| compound | symmetry | method | result |
|---|---|---|---|
| MgAlSiP3 | C222 | r2SCAN | calculated lowest direct bandgap 1.55 eV |
| AlHfNbO6 | P42nm | SCAN | ρ_calc 6.65 g/cm3 |